{"formula": "atomic Cl adsorbed on a free monolayer of WSe2", "case": "coverage 0.66 per nm²", "xc": "r2SCAN+rVV10", "shortest bond from adsorbate Cl to surface Se [Å]": 2.57}